Within r²SCAN, an O atom (bonded to 3 Ga; 2.57 Å from the defect) at an O vacancy holding one H (charge -1; as H on metal; the missing O was bonded to 2 In and 2 Ga; nearest metals In at 1.6 Å, In at 2.1 Å, Ga at 2.2 Å, Ga at 2.3 Å and Zn at 3.4 Å) in a-In–Ga–Zn–O with cation ratio In:Ga:Zn = 2:3:1 (remark: such values missed their lab check; a learned potential made the glass; metals trap two of the electrons, and in HSE06 such forms are almost never as stable as charge +1) is found to have a ¹⁷O quadrupolar coupling constant C_Q of 4.31 MHz and an EFG asymmetry parameter η of 0.61.
Within r²SCAN, an O atom (bonded to 2 In and 1 Ga; 3.52 Å from the defect) at interstitial H (charge -1; as H on metal; nearest metals Ga at 1.8 Å, In at 1.9 Å, Ga at 2.5 Å, Ga at 2.9 Å and Ga at 3.1 Å) in amorphous indium-gallium oxide (2:1 In:Ga) (remark: such values missed their lab check; a learned potential made the glass; usually not the lowest form at this charge) is found to have a ¹⁷O quadrupolar coupling constant C_Q of 5.17 MHz and an EFG asymmetry parameter η of 0.32.
Within r²SCAN, an O atom (bonded to 3 In and 1 Zn; 3.86 Å from the defect) at an O vacancy holding one H (charge -1; as H on metal; the missing O was bonded to 4 In; nearest metals In at 1.7 Å, In at 2.4 Å, In at 2.4 Å, In at 2.8 Å and Zn at 3.4 Å) in amorphous indium-zinc oxide (5:1 In:Zn) (remark: such values missed their lab check; a learned potential made the glass; metals trap two of the electrons, and in HSE06 such forms are almost never as stable as charge +1) is found to have a ¹⁷O quadrupolar coupling constant C_Q of -1.09 MHz and an EFG asymmetry parameter η of 0.66.
An O atom (bonded to 1 In and 3 Zn at 1.93 to 2.22 Å) in amorphous In-Zn oxide (In:Zn = 1:2) (defect-free, quenched sample 3) was studied in r2SCAN with semicore states (remark: such values missed their lab check; a learned potential made the glass), where its ¹⁷O quadrupolar coupling constant C_Q equals -1.70 MHz.
An O atom (bonded to 1 Ga and 3 Zn; 3.35 Å from the defect) at interstitial H (charge +1; as a hydroxyl; nearest metals Zn at 2.4 Å, Zn at 2.6 Å, Ga at 2.6 Å, In at 2.8 Å and Ga at 2.8 Å) in amorphous In-Ga-Zn oxide (In:Ga:Zn = 1:1:2) was studied in LAK on r2SCAN geometries (remark: such values missed their lab check; a learned potential made the glass), where its ¹⁷O quadrupolar coupling constant C_Q equals -2.75 MHz.
Within r²SCAN, an O atom (bonded to 2 In and 1 Ga; 3.89 Å from the defect) at an O vacancy (charge +2; the missing O was bonded to 2 In and 2 Ga; nearest metals Ga at 2.3 Å, In at 2.3 Å, Ga at 2.4 Å, In at 2.6 Å and Ga at 3.4 Å) in amorphous indium-gallium oxide (3:1 In:Ga) (remark: such values missed their lab check; a learned potential made the glass; includes a lasting rearrangement of the glass) is found to have a ¹⁷O quadrupolar coupling constant C_Q of 5.08 MHz and an EFG asymmetry parameter η of 0.37.
Within r²SCAN, an O atom (neighbours Zn at 1.90 Å (which has 4 O), Zn at 1.92 Å (4 O), Zn at 2.00 Å (3 O), Zn at 2.00 Å (4 O); 2.61 Å from the defect) at an O vacancy (charge 0; the missing O was bonded to 4 Zn; nearest metals Zn at 1.6 Å, Zn at 1.7 Å, Zn at 1.8 Å, Zn at 2.5 Å and In at 3.0 Å) in amorphous indium-zinc oxide (1:5 In:Zn) (remark: such values missed their lab check; a learned potential made the glass; it may ionize in a larger cell) is found to have a ¹⁷O quadrupolar coupling constant C_Q of -1.37 MHz and an EFG asymmetry parameter η of 0.80.
An O atom (bonded to 3 In and 1 Zn; to 2 In and 1 Zn without the defect; 2.75 Å from the defect) at an O vacancy with one H 3.7 Å away (charge +1; as H on metal; the missing O was bonded to 3 In and 1 Zn; the metals nearest to the vacant site are Zn at 1.6 Å, In at 2.1 Å, In at 2.6 Å, Zn at 3.0 Å and In at 3.0 Å) in a-In–Ga–Zn–O with cation ratio In:Ga:Zn = 5:1:3 was studied in HSE06 on r2SCAN geometries (remark: such values missed their lab check; a learned potential made the glass), where its ¹⁷O quadrupolar coupling constant C_Q equals -2.41 MHz.
An O atom (bonded to 1 Ga and 3 Zn; 3.33 Å from the defect) at interstitial H (charge -1; as a hydroxyl; nearest metals Ga at 2.5 Å, Zn at 2.7 Å, Ga at 2.8 Å, Zn at 2.9 Å and In at 2.9 Å) in a-In–Ga–Zn–O with cation ratio In:Ga:Zn = 1:3:6 was studied in LAK on r2SCAN geometries (remark: such values missed their lab check; a learned potential made the glass; metals trap two of the electrons, and in HSE06 such forms are almost never as stable as charge +1; includes a lasting rearrangement of the glass), where its ¹⁷O quadrupolar coupling constant C_Q equals 2.20 MHz.
Within HSE06 on r2SCAN geometries, an O atom (bonded to 1 In, 1 Ga and 1 Zn; 3.48 Å from the defect) at an O vacancy holding one H (charge -1; as H on metal; the missing O was bonded to 3 Ga; nearest metals Ga at 1.6 Å, Ga at 1.7 Å, Ga at 2.1 Å, Ga at 3.4 Å and Ga at 3.5 Å) in a-In–Ga–Zn–O with cation ratio In:Ga:Zn = 1:4:1 (remark: such values missed their lab check; a learned potential made the glass; metals trap two of the electrons, and in HSE06 such forms are almost never as stable as charge +1) is found to have a ¹⁷O quadrupolar coupling constant C_Q of 5.53 MHz.
Within r²SCAN, an O atom (bonded to 1 In and 3 Ga; to 1 In and 2 Ga without the defect; 3.57 Å from the defect) at interstitial H (charge -1; as a hydroxyl; nearest metals Ga at 2.5 Å, Ga at 2.5 Å, Ga at 2.6 Å, Ga at 2.6 Å and Ga at 3.0 Å) in amorphous indium-gallium oxide (1:5 In:Ga) (remark: such values missed their lab check; a learned potential made the glass; metals trap two of the electrons, and in HSE06 such forms are almost never as stable as charge +1) is found to have a ¹⁷O quadrupolar coupling constant C_Q of -3.25 MHz and an EFG asymmetry parameter η of 0.60.
Within HSE06 on r2SCAN geometries, an O atom (bonded to 1 Ga and 3 Zn; 3.38 Å from the defect) at an O vacancy (charge 0; the missing O was bonded to 4 Zn; nearest metals Zn at 1.4 Å, Zn at 1.4 Å, Zn at 1.7 Å, Zn at 3.1 Å and Zn at 3.4 Å) in amorphous gallium-zinc oxide (1:2 Ga:Zn) (remark: such values missed their lab check; a learned potential made the glass; the sign means little, as η is near 1) is found to have a ¹⁷O quadrupolar coupling constant C_Q of -2.02 MHz.